DFT results

When monoclinic Y$_{3}$Sc$_{2}$InN$_{6}$ (space group P2/m) is calculated with sX-LDA, the calculated widest gap near the Fermi level is 1.146 eV and the calculated gap between filled and empty levels is 1.146 eV. When neutral Ga on the In site ($\mathrm{Ga_{In}}$) in orthorhombic InGa$_{3}$Se$_{4}$ (space group Pmm2) (32-atom supercell) is calculated with HSEsol, the calculated widest gap near the Fermi level is 1.031 eV and the calculated gap between filled and empty levels is 1.031 eV. Experimentally, undoped C (phase not stated) has a band gap of 5.4 eV. We ran ωB97X on N substituting for C in C (space group P6/mmm) (1 in 36) (remark: doubtful) and found that its calculated widest gap near the Fermi level is 0.439 eV, its calculated gap between filled and empty levels is 0.000 eV, its net spin moment of the cell is 0.000 μB and its largest spin moment on one atom is 0.000 μB. We ran GW (G0W0@HSE06) on a substitutional Pt impurity at the Ca site ($\mathrm{Pt_{Ca}}$) in brownmillerite-type Ca$_{2}$Al$_{2}$O$_{5}$ (substituted fraction x = 1/8) and found that its calculated widest gap near the Fermi level is 5.010 eV and its calculated gap between filled and empty levels is 5.010 eV.